formula & system & method & remark & result \\
\hline
α-cristobalite SiO2(101) with 4.9 single silanols per nm² & O atom (in C7H9O2Si; bonded to C and Si; accepting an H bond from O) of the adsorbed product of the step O-SiPh(OMe)2* + H2O → O-SiPh(OH)(OMe)* + MeOH (earlier: SiPh(OMe)3 binds at O-H and loses OMe as MeOH), coverage 0.61 per nm² & HSE06 ΔSCF on r2SCAN+rVV10 geometries & its lab check passed, but had no case like this; the product may have lower forms & BE(O 1s) relative to E_vac of the surface prior to adsorption (single-line experimental calibration) 537.98 eV; O 1s core-level shift with respect to the substrate line 0.03 eV \\
clean a-HfO2 slab & surface O atom (bonded to 4 Hf; 2.2 Å below the surface's top heavy atom) & PBEsol ΔSCF on r2SCAN+rVV10 geometries & its lab check passed, but had no case like this; one small patch, and a learned potential made the glass & binding energy E_b of the oxygen 1s level with respect to the vacuum level on a scale anchored to one measured peak 536.20 eV; O 1s core-level shift with respect to the substrate line 0.43 eV \\
hydroxylated (0001) surface of α-Al2O3 with a bridging OH density of 15.3 nm⁻² & surface O atom (bonded to H and 2 Al, and to Al of the adsorbate; donating 2 H bonds to O; 0.1 Å above the adsorbate-free surface's top heavy atom) beside intact adsorbed AlF3, surface concentration Γ = 0.73 nm⁻² & PBEsol ΔSCF on r2SCAN+rVV10 geometries & its lab check passed, but had no case like this & BE(O 1s) relative to E_vac of the surface prior to adsorption (single-line experimental calibration) 536.96 eV; O 1s core-level shift with respect to the substrate line 2.62 eV \\